Within r2SCAN, HfGeO4 (I41md) is found to have an elastic Debye temperature of 551.5 K.

Within GFN1-xTB (tight binding), orthorhombic Ga6P5As (C222, #21) is found to have an elastic Debye temperature of 358.6 K.

orthorhombic AgNaH2O2 (Pma2, #28) was studied in PBEsol, where its elastic Debye temperature equals 271.3 K.

Within LDA, AgAuS (Cmcm) is found to have an elastic Debye temperature of 150.5 K.